Calculated properties

We ran rev-vdW-DF2 on a neutral O interstitial in UCdO4 (space group Cmmm) (24-atom cell, from the pure elements) (remark: doubtful: it includes the strain energy of another functional's geometry) and found that its ΔE_f is 0.89 eV.

We ran GGA-PBEsol on the (010) facet of HfZr2Cr2N5 (space group C2/m) (8.9 Å thick layer) and found that its D(E) averaged from about 0.2 eV below to about 0.2 eV above E_F is 0.329 states/eV per atom, its near-E_F spin polarization is -32.23 % and its max. atomic spin moment m_s is 2.692 Bohr magnetons.

We ran GGA-PBEsol on the (110) surface of TiMo2Al (space group F-43m) (8.8 Å film) and found that its specific surface energy is 2.27 J m⁻².

We ran r²SCAN on Cd substituting for Cu in CuAl2Se3I (space group Cm) (25% Cd) and found that its a is 13.19 angstrom, its unit cell dimension b is 4.010 angstrom, its lattice parameter c is 7.052 angstrom, its mean dopant–neighbour distance over the 4 closest atoms is 2.693 angstrom and its volume change per atom is 3.443 %.

We ran r²SCAN on Cu substituting for Au in PdAu (space group C2/m) (1 in 18) and found that its substitution energy E_sub is 0.03 eV.

We ran rVV10 on TaWS2Se2 (space group R3m) and found that its bulk modulus K is 54 GPa.

When the (100) facet of Co2Al (space group Cmmm) (8.0 Å thick layer) is calculated with optB88-vdW, the E_vac − E_F is 4.81 eV.

We ran GGA-PBEsol on the (10-10) facet of BaCuO2 (barium cuprate) (space group P3121) (6.5 Å thick layer) and found that its electron affinity (EA) is 2.35 eV.

When Nb9AlB17 (space group C2/m) (distant dopant pair) is calculated with r²SCAN+D3(BJ), the D(E) averaged from about 0.4 eV below to about 0.4 eV above E_F is 0.333 states/eV per atom.

When a Fe dopant on a Mn site (Fe_Mn) in Mn3Co8Si5 (space group Pm-3m) (1 of 6 replaced) is calculated with GGA-PBEsol (remark: doubtful: the average over energy may be far from the value at the Fermi level itself, and can even change the other way), the D(E) averaged from about 0.4 eV below to about 0.4 eV above E_F is 0.524 states/eV per atom and the near-E_F spin polarization is -14.94 %.

We ran HSE on Pd2Cu7 (space group P-31m) and found that its D(E) averaged from about 0.2 eV below to about 0.2 eV above E_F is 0.252 states/eV per atom.

When the (10-10) facet of Ba2MgF6 (space group P-3m1) (14.9 Å thick layer) is calculated with HSE12+SOC, the VBM depth below vacuum is 7.69 eV.